| formula | symmetry | theory | result | lab value |
|---|---|---|---|---|
| Co2O6Te | P-31m | r2SCAN+U | mass per unit volume 5.44 g/cm3; formation energy with respect to competing phases 68 meV atom⁻¹ | - |
| CsAuTe | Cmcm | PBE | mass per unit volume 5.52 g/cm3; formation energy with respect to competing phases 14 meV atom⁻¹; atomization energy per atom 2.77 eV atom⁻¹ | - |
| Cl5FeOZn2 | Amm2 | r2SCAN+U+rVV10 | mass per unit volume 3.21 g/cm3; formation energy with respect to competing phases 52 meV atom⁻¹ | - |
| NdPS4 | I41/acd | r2SCAN | mass per unit volume 3.45 g/cm3; formation energy with respect to competing phases -130 meV atom⁻¹ | - |
| GaRbTe2 | C2/c | r2SCAN+rVV10 | mass per unit volume 4.55 g/cm3; formation energy with respect to competing phases 35 meV atom⁻¹; atomization energy per atom 3.03 eV atom⁻¹ | - |
| NP3V5 | P63/mcm | r2SCAN | mass per unit volume 5.84 g/cm3; formation energy with respect to competing phases 93 meV atom⁻¹; atomization energy per atom 5.19 eV atom⁻¹; electronic density of states at the Fermi level N(EF) 0.59 per eV per atom | - |
| orthorhombic BrTl | - | r2SCAN+rVV10 | mass per unit volume 7.22 g/cm3; formation energy with respect to competing phases 9 meV atom⁻¹; atomization energy per atom 2.86 eV atom⁻¹ | BrTl (CsCl type, Pm-3m): density = 7.45 g/cm³; BrTl (Pm-3m): cohesive energy = 111.5 kcal/mol (experimental atomization energy per formula unit) |
| F7Fe2H | I41md | r2SCAN+U | mass per unit volume 2.94 g/cm3; formation energy with respect to competing phases 49 meV atom⁻¹ | - |